Calculations on a Zn atom (bonded to 4 O; 3.85 Å from the defect) at an O vacancy (charge +2; the missing O was bonded to 1 In, 1 Ga and 1 Zn; nearest metals Zn at 2.4 Å, In at 2.5 Å, Ga at 2.8 Å, Zn at 3.1 Å and Zn at 3.3 Å) in amorphous In-Ga-Zn-O (In:Ga:Zn = 1:3:2) with LAK on r²SCAN geometries (remark: such values missed their lab check; a learned potential made the glass; the sign means little, as η is near 1) yield a ⁶⁷Zn C_Q of -23.6 MHz.
With scalar-relativistic r²SCAN, we obtain for a pair of neutral B and Tl atoms in vacuum (lowest electronic state found, positive when Tl carries the partial positive charge) a μ(R = 1.8 Å) of 1.84 D and a μ(R = 2 Å) of 2.06 D.
Calculations on an isolated 1.67 nm thick (001) slab of nickel monosilicide [Pnma] (24-atomic-layer slab, both surfaces Si-terminated, unrelaxed spacing of 0.59 Å to the subsurface Ni layer, T = 300 K, transport along [100]) with RPBE on rescaled r²SCAN geometries (remark: not checked against measurements; a slightly lower magnetic state may exist) yield a ballistic conductance per unit width for a Fermi level shift of -0.2 eV of 9.90 G₀/nm, a ballistic conductance per unit width for a Fermi level shift of -0.1 eV of 10.3 G₀/nm, a ballistic conductance per unit width for a Fermi level shift of +0.1 eV of 10.0 G₀/nm and a ballistic conductance per unit width for a Fermi level shift of +0.2 eV of 11.7 G₀/nm.
With r²SCAN+rVV10, we obtain for polar orthorhombic (Pca21) Hf0.5Zr0.5O2 with Al on 6.25% of the cation sites and compensating vacancies on 1.56% of the O sites ((001) film at -1% biaxial strain, one quasi-random Hf15Zr15Al2O63 cell, single domain, axis 1 the long one and 3 along the polarization as counted from fluorite) (remark: not checked against measurements) an elastic constant C11 of 370 GPa, an elastic constant C22 of 403 GPa, an elastic constant C33 of 413 GPa, an elastic constant C23 of 142 GPa, an elastic constant C13 of 109 GPa and an elastic constant C12 of 158 GPa.
Calculations on the reaction Cl* + H* → HCl(g) (recombinative desorption) at neighbouring atoms of two dimers in one row (Si-Cl and Si-H) on Si(001)-2×1 with H background coverage around the reaction site and one Ge surface atom at the nearest like site not bonded to that site (surface cell area 2.36 nm²) with r²SCAN+rVV10 (remark: the saddle may be that of another motion) yield a transition-state interatomic distance of the Cl–H bond made in the reaction of 1.29 Å, a R(Si-H) in the transition-state geometry, bond broken of 5.27 Å, a R(Si-Cl) in the transition-state geometry, bond broken of 2.80 Å and a ν_i(TS), lower bound of 147 cm-1.
With r²SCAN on r²SCAN+rVV10 geometries, we obtain for the reaction Si-O + H2 → Si-H + H-O of one molecule with one Si-O bond in amorphous SiO2 containing one OH for every six silicon atoms (simulated as Si36O75H6) (single 1.63 Å bond picked for low TS energy, attacked Si 4-fold coordinated by O, leaving O 2-fold coordinated by Si, bond angle at that O 138°) (remark: the same calculation in r2SCAN+rVV10 missed its lab check on reaction energies; the glass is a bond-switching model) an energy change on reaction, starting from the free gas and the gas-free glass (negative when favoured) of 0.90 eV.
Calculations on the gas-phase dissociative ionization e⁻ + Si(allyl)Cl3 → Si(allyl)Cl2⁺ + Cl + 2 e⁻ with ωB97M-V//ωB97X-D3(BJ) (remark: not checked against measurements) yield a thermochemical threshold E_th(0 K) of 11.72 eV.
With r²SCAN on r²SCAN+rVV10 geometries, we obtain for a surface Zr atom (bonded to 6 O; 1.8 Å below the adsorbate-free surface's top heavy atom) beside reacted HfCp(NMe2)3 (turned into C11H24HfN3 (with H from the slab, on O)) on hydroxylated m-ZrO2(-111) at a bridging OH coverage of 4.5 nm⁻² (at a coverage of 0.75/nm²) (remark: other products may be lower) a ground-state q_Bader(Zr) of 2.61 e.
Calculations on a Ta-for-W substitution in ditungsten nitride [I4_1/amd] with optB86b-vdW on r²SCAN geometries (remark: not checked against measurements; the host's order may not be its lowest) yield a heat of solution of tantalum (references: bulk Ta and bulk W) of -1.42 eV.
Calculations on the etch step (*O)SiF3 + HF(g) + H2O(g) → *OH + H2O(g) + SiF4(g) (HF breaking the last Si-O back bond, with H2O as the proton's relay; once the site has reacted with 1 HF) on hydroxylated α-quartz SiO2(0001) with 9.7 geminal silanols per nm² (surface unit cell of 1.44 nm²) with ωB97M-V//r²SCAN+rVV10 with a CCSD(T) cluster correction (remark: not checked against measurements) yield an E_coads of both molecules before reaction (negative if bound) of -0.99 eV, an E_rxn, isolated reactants to isolated products of -0.23 eV, an energy of the adsorbed product state with respect to the separated reactants of -0.71 eV and a total desorption energy of both gaseous products of 0.49 eV.
Calculations on L12 In3Y with PBEsol + Boltzmann transport with electron-phonon scattering (remark: the same calculation in r2SCAN missed its lab check on Hall coefficients for a constant mean free path) yield an ordinary Hall effect (OHE) coefficient at 295 K (weak field, negative for electrons) of -3.16 ×10⁻¹⁰ m³/C and a lattice-scattering-limited Hall mobility at 295 K of 25 cm²/Vs.
Calculations on sodium copper sulfide (NaCu4S4) [P-3m1] (after r2SCAN structural relaxation) with HSE06 + Boltzmann transport with a constant mean free path (remark: the same calculation in r2SCAN missed its lab check; so anisotropic that a polycrystal's value can lie far from the mean; numerically unsure, as it hardly conducts in one direction) yield a Hall carrier concentration n_H at 295 K (from the magnitude of the mean R_H) of 0.714 ×10²² cm⁻³.
Calculations on a Hf atom (bonded to 7 O at 2.05 to 2.40 Å; 2.5 Å from the defect's centre; 3.5 Å into the amorphous HfO2 from the electrode's outer plane) at an O vacancy (2.1 Å into the amorphous HfO2 from the electrode's outer plane) in a stack of amorphous HfO2 sandwiched between TiN(001) electrodes with 5.2 additional O atoms/nm² with PBEsol ΔSCF on r²SCAN geometries (remark: atoms' shifts narrowly missed their lab check; one small model of the interface; the stack has a lower, rebuilt form; the oxide's binding energies are probably too high) yield a Hf 4f XPS binding energy difference (solid vs. Fermi level minus gas-phase HfF4 vs. vacuum level) of -8.30 eV.
With PBEsol ΔSCF on r²SCAN+rVV10 geometries, we obtain for a Si atom (bonded to 2 H and 2 I, and to O of the surface) of intact adsorbed SiH2I2 on Ru(0001) surface with a 1/4 ML p(2×2) oxygen adlayer in hcp hollow sites (at a coverage of 0.99/nm²) (remark: not checked against measurements; at best metastable, as a reacted form is lower) a binding-energy shift ΔE_B of the Si 2p3/2 level from that of Si bound to 2 H and 2 I in gaseous SiH2I2 after addition of the adsorbate-free surface's work function φ of -2.15 eV.
Calculations on polar o-Hf0.5Zr0.5O2 with 6.25% of the cations replaced by La and 1.56% of the O sites left vacant as compensation ((001) film, -3% biaxial strain, Hf15Zr15La2O63 SQS cell, homogeneous polarization switching via the tetragonal phase) with HSE06 on r²SCAN+rVV10 geometries (remark: not checked against measurements; the tetragonal structure is distorted) yield a ferroelectric switching barrier of 57.2 meV per formula unit.
Calculations on the N_O defect in a-In-Zn-O (In/Zn = 1/5) (O site, d(O–Zn) = 1.94, 1.94, 2.03, 2.14 Å in the pristine structure) with r2SCAN meta-GGA (remark: a learned potential made the glass; not checked against measurements, and a related check on crystals missed; a single hole may be bound too weakly; one site in one model) yield a donor ionization energy (+1/0) of 0.67 eV and a (+1/0) thermodynamic transition level above the valence band edge of 0.20 eV.
Calculations on the protolytic elimination of H2 from RhH(CO)4 + CH3OH to form Rh(CH3O)(CO)4 in the gas phase with ωB97X-D3(BJ) yield a distance between the newly bonded Rh and O atoms in the first product of 2.01 Å, a Rh-O Mayer BO (bond formed, product 1) of 0.80, a Hirshfeld partial charge on the Rh atom of the first product of 0.27 e, an internuclear distance R(H–H) of the bond created in the second product of 0.76 Å and a Mayer BO (new H-H bond, product 2) of 1.00.
Calculations on Ni on Mg's site next to a vacancy of Mg in MgO [Fm-3m] (in the lowest form on its migration path) with HSE06 hybrid DFT (remark: a rival form or path lies close; not checked against measurements) yield a relaxation volume of the defect with charge -2, electron chemical potential at the VBM of 4.1 Å3 and a relaxation volume (charge state -2, electron reservoir at the CBM) of -16.5 Å3.
Calculations on the H-C pair (H_i–C_Si) in beta-silicon nitride [P6_3/m] (charge +1, C1 symmetry, atom: the defect's H, with 1 N as neighbours) with r2SCAN meta-GGA yield an ω_E (stiffest axis, all other atoms clamped) of 3502 cm-1, a ν̃_E (intermediate-stiffness axis, all other atoms fixed) of 1123 cm-1 and a lowest vibrational wavenumber from the single-atom partial Hessian (all other atoms frozen) of 484 cm-1.
With HSE06 hybrid DFT, we obtain for (Lu, Nb) co-doped monoclinic ZrO2 (P21/c) with 12.5% Lu and 12.5% Nb on the cation sites (fully relaxed, single Zr24Lu4Nb4O64 SQS) a tr(ε^S)/3 (static, relative) of 20.4, a minimum principal value of the static relative permittivity tensor at fixed strain of 16.7, an intermediate principal clamped static permittivity ε^S of 21.1 and a largest principal static relative permittivity ε^S of 23.4.
With HSE06-D3(BJ) on r²SCAN+rVV10 geometries, we obtain for single-layer H-MoTe2 capped with an antiparallel PtS2 monolayer in the AbA AcB arrangement (stacking sequence read from the bottom up, capital letters denote anions, lattice-matched by strain) (remark: not checked against measurements; sensitive to the layer spacing, which this method didn't relax) a relative energy with respect to AbA BaC stacking of 161.86 meV per unit cell.
With ωB97M-V//ωB97X-D3(BJ), we obtain for the gas-phase ion-pair formation e⁻ + ZrEtCl3 → ZrEtCl2⁺ + Cl⁻ + e⁻ (remark: not checked against measurements) a thermochemical threshold E_th(0 K) of 8.26 eV.
Calculations on the decomposition of surface-bound MoOCl4 to surface-bound MoCl4 and oxygen adatom on Mo(321) with harmonic transition-state theory on rev-vdW-DF2 (remark: this method missed its lab check on barriers; it probably has a faster way to split; only an estimate, as no saddle converged; further bonds break past the saddle) yield a log10 of the rate constant of the forward reaction in s⁻¹ at 200 °C of 9.6, a log10 of the rate constant of the forward reaction in s⁻¹ at 300 °C of 10.1, a log10 of the rate constant of the forward reaction in s⁻¹ at 400 °C of 10.5, a lg(k_rev/s⁻¹) at 300 °C, site-normalised, unit coverages of 4.4 and a reactive sticking coefficient at 300 °C (log10) of 0.0.
Calculations on the intermediate in the aqueous cleavage of the Si-Br bond of Si(SiH3)3-Br (a cluster model of silicon after a halogen's etch) by water (helped by NH4⁺) (3 further explicit waters, etchant at 1 mol/L, associative path; at this point: adduct) with ωB97M-V/SMD//B3LYP-D4 yield a WBI(Si–Br_leaving) of 0.31, an IAO-derived charge of the silicon center of 0.31 e, an IAO partial charge of the leaving bromine atom of -0.66 e and a Wiberg index of the Si–O bond just formed of 0.44.
Calculations on atomic carbon adsorbed as a layer on Ni(111) (0.85 nm² surface supercell) with rev-vdW-DF2 (remark: the surface itself rearranges; lies above a mixture of thinner and denser layers in rev-vdW-DF2) yield a surface work function at 7.1 adsorbates/nm² of 5.44 eV and an adsorbate Bader charge, averaged over the adlayer, at 7.1 adsorbates/nm² of -0.72 e.
Calculations on the reaction BuPO3H2* → BuPO3H2 at a full inhibitor layer of butylphosphonic acid (bound by BuPO3H2 + OH* → PC4H10O3* + H2O; 3.4 per nm²) on a-TiO2 (4.1 OH/nm²) (1.46 nm² surface unit cell) with transition-state theory on r²SCAN+rVV10 (remark: this method missed its lab check on layers' densities and losses; one patch of a glass that a learned potential made; with estimated vibrations) yield an E_a for desorption of the gaseous product (Arrhenius, 250 °C) of 1.39 eV, a log10 of the prefactor of desorption of the gaseous product in s⁻¹ at 250 °C of 19.7 and a log10 of the rate coefficient for desorption of the gaseous product in s⁻¹ at 250 °C of 6.3.
With ωB97X-D3(BJ), we obtain for gaseous Ir(O2CH)⁻ (doublet, rearranged, anion of: (formato)iridium) (remark: a ground state's spin is unsure) a zero-point energy correction of 0.618 eV, a lowest vibrational frequency in the harmonic approximation of 136 cm-1 and a harmonic wavenumber of the highest-frequency mode of 2944 cm-1.
Calculations on the band of the bend of SiH bonded to three Si (2 modes per cell) at the reacting site after the step SiH3CH3(g) → SiH2CH3* + H* (at the two atoms of one dimer (bare Si and bare Si)) on bare silicon (001) surface with a 2×1 reconstruction (2.4 nm² supercell) with DFT (PBEsol) (remark: the product may have lower forms) yield a harmonic freq. (intensity-weighted avg.) of 581 cm-1.
Calculations on the gas-phase ion-pair formation e⁻ + i-Si4H10 → SiH(SiH3)2⁻ + SiH3⁺ + e⁻ with PBE0-D3(BJ)//ωB97X-D3(BJ) (remark: not checked against measurements) yield a thermochemical threshold E_th(0 K) of 9.21 eV.
With r²SCAN+rVV10, we obtain for Li-V co-doped wurtzite AlN with 16.7% Li and 16.7% V on the cation sites (fully relaxed, single Al32Li8V8N48 SQS) a N effective coordination number of 3.7 and an average bond length l_av of N of 1.882 Å.
Calculations on the vacancy-Mg pair (v_O–Mg_In) in cubic indium sesquioxide (charge +1, on the In site with 6 O at 2.13 to 2.23 Å, atom: O with 1 Mg at 2.10 Å and 3 In at 2.11 to 2.27 Å, 2.1 Å from the defect) with r2SCAN meta-GGA yield an O Bader charge q (ground state) of -1.34 e and a Δq_Bader(O) relative to the pristine bulk of -0.05 e.
Calculations on gas-phase negative ion formation via e⁻ + MnCl(CO)2 → Mn(CO)2 + Cl⁻ with B2GP-PLYP-D3(BJ)//ωB97X-D3(BJ) (remark: not checked against measurements; spin-contaminated) yield a thermochemical threshold E_th(0 K) of 0.36 eV.